Calculations on an O atom (bonded to 2 Ga and 1 Zn at 1.80 to 2.06 Å) in amorphous InGaZnO4 (cooled at 270 K/ps) (defect-free, quenched sample 7) with LAK on r2SCAN geometries (remark: such values missed their lab check; a learned potential made the glass) yield an oxygen-17 quadrupolar coupling C_Q of 5.30 MHz.